DFT results

PBEsol+D3(BJ) run on BrCa4ISTe in P2/m, monoclinic (remark: doubtful: it includes the strain energy of another functional's geometry) finished: excess enthalpy over a mechanical mixture of P2/m Ca4TeSI2 and P2/m Ca4TeSBr2 = 24.90 meV per atom